DFT results

compound	symmetry	system	theory	remark	result
cubic Ba2AlAsO6	Fm-3m	-	QSGW	-	calculated bandgap energy 3.67 eV
tetragonal NiAu2Zn	P4mm	-	PBEsol	-	mean density of states in a window of roughly ±0.2 eV centred on EF 0.425 states/eV per atom; average Fermi velocity 6.896 10⁵ m/s; GH 24.87 GPa; modulus of elasticity (Hill average) 71.10 GPa; C11 190.0 GPa; C12 158.5 GPa
MgZn2O3	Immm	-	PBEsol	-	highest phonon frequency at q = 0 for the cell used in the calculation 568.2 1/cm
monoclinic FrAgF5	C2/m	+1% biaxial strain in the (010) plane	r2SCAN	without LO-TO splitting	highest phonon wavenumber at q = 0 (without LO–TO splitting) 601 1/cm
rhombohedral Mg2Pt3Si	R-3m	-	PBEsol	-	C33 312.8 GPa; C44 48.66 GPa; Poisson's ratio (Voigt–Reuss–Hill average) 0.307; longitudinal acoustic velocity (polycrystalline average) 4.808 km s⁻¹; polycrystalline transverse sound velocity 2.536 km s⁻¹; θD^el 335.9 K
trigonal Sn3Se4Te2	P-3m1	on the lattice of Pt3Se4Te2	rVV10	-	calculated bandgap energy 0.00 eV
cubic NiN	F-43m	-	r2SCAN	-	cell volume per atom 9.8 Å³ per atom
orthorhombic Cu2SiO3	Cmc21	-	HSE06	-	calculated bandgap energy 2.94 eV
Zn2Ge2P3Sb	C2	-3.6% uniaxial strain along [010]	PBEsol	-	cell volume per atom 21.3 Å³ per atom
Ru3Zr2Si	P-3m1	-	LDA	-	cell volume per atom 15.2 Å³ per atom
cubic BaFeO3	Pm-3m	-	BEEF-vdW	-	mean density of states in a window of roughly ±0.2 eV centred on EF 0.243 states/eV per atom; spin polarization P close to the Fermi level -12.26 %; maximum local spin moment 2.969 μB
cubic RuPtGaAl	F-43m	-	PBEsol	-	ρ(300 K) 11.0 uOhm cm